Task: estimate the PBEsol result for TaCr3S8 (R-3m) (spins 120° order).
Answer: magnetic moment 0.00 μB per atom

Task: estimate the HSE06 result for Al₂Cu₃Nb (P6₃/mmc).
Answer: volume 13.9 Å³ per atom

Task: estimate the r2SCAN result for Bi₄AuPd₂ (R3̄m).
Answer: volume 25.1 Å³ per atom

Q: What does HSE06 give for Y2ScBiS6 (C2/m)?
A: The calculated band gap is 1.33 eV.

Task: estimate the HSE06+D3 result for Al₄Ga₄Se₇S (P3m1) (+4.5% biaxial strain in the (0001) plane).
Answer: calculated band gap 0.99 eV

Task: estimate the PBEsol result for ZrCo6Pt4Si2 (P-6m2).
Answer: volume 13.0 Å³ per atom

Task: estimate the r2SCAN0 result for RuNbLiSi (F4̄3m).
Answer: volume 13.3 Å³ per atom

Task: estimate the r2SCAN+rVV10 result for RuSe₄ (C2/m) (+3% biaxial strain in the (001) plane).
Answer: lattice constant a 12.12 Å, lattice constant b 3.904 Å, lattice constant c 4.796 Å, density 6.276 g/cm³, mean distance to the nearest neighbour 2.444 Å and shortest distance from Se to its first shell of neighbours 2.414 Å